* film of Fm-3m TiN(100) on Fm-3m RbF(100): r²SCAN+rVV10 minimum distance across the interface d_min 2.13 angstrom, interface dipole 2.07 eV
* film of F-43m GaAs(100) on Cmcm AgCuS(010): r²SCAN+rVV10 minimum distance across the interface d_min 2.29 angstrom
* film of Pnnm Pd₂B(010) on P4₂/mnm ZnSb₂O₆(100): r²SCAN+rVV10 minimum distance across the interface d_min 1.33 angstrom, interface dipole -1.84 eV
* film of I4₁md TaP(101) on P6₃mc AlN(10-10): r²SCAN+rVV10 minimum distance across the interface d_min 1.83 angstrom, interface dipole 1.23 eV
* film of Fm-3m NbN(100) on Fm-3m CaO(100): r²SCAN+rVV10 minimum distance across the interface d_min 2.28 angstrom, interface dipole 1.53 eV
* film of Pm-3m NbRh₃(100) on Fm-3m PbTe(110), coincidence cell 3: r²SCAN+rVV10 minimum distance across the interface d_min 2.57 angstrom, interface dipole 0.456 eV
* film of Fm-3m Cu(110) on P2₁/m HfS₃(001): r²SCAN+rVV10 minimum distance across the interface d_min 2.23 angstrom, interface dipole -0.640 eV
* film of Fm-3m Co₂MnSi(110) on Pnma MoO₃(100): r²SCAN+rVV10 minimum distance across the interface d_min 1.79 angstrom, interface dipole -1.77 eV
* film of I4/mcm Pt₃Ge(112) on Pnma MoO₃(100): r²SCAN+rVV10 minimum distance across the interface d_min 2.02 angstrom, interface dipole -1.54 eV
* film of P6₃/mmc Mg(10-11) on Pm-3m CsBr(110): r²SCAN+rVV10 minimum distance across the interface d_min 2.91 angstrom, interface dipole 1.47 eV
* film of Fm-3m TaN(100) on Fm-3m SrO(100): r²SCAN+rVV10 minimum distance across the interface d_min 2.32 angstrom, interface dipole 1.89 eV
* film of Im-3m Na(100) on Fm-3m KF(100): r²SCAN+rVV10 minimum distance across the interface d_min 2.38 angstrom, interface dipole 2.26 eV